Computed values

[r2SCAN meta-GGA] Ba3LaAl8 (space group R3m): average Bader volume of Ba = 25.9 Å^3, average Bader volume of La = 25.0 Å^3, average Bader volume of Al = 24.2 Å^3
[r²SCAN+rVV10 shifted to the HSE06 gap] orthorhombic Pr(HSeO3)(SeO3) (space group Pca2_1) (remark: 4f levels left out): direct absorption onset at α = 1 μm⁻¹ = 5.42 eV, calculated blueshift of the absorption onset from the bandgap = 0.25 eV, direct absorption onset at α = 10 μm⁻¹ = 5.82 eV, linear absorption coefficient (direct transitions, 589 nm) = 0.00 per μm, theoretical maximum power conversion efficiency of a 0.5 μm thick solar cell from direct absorption = 0.0 %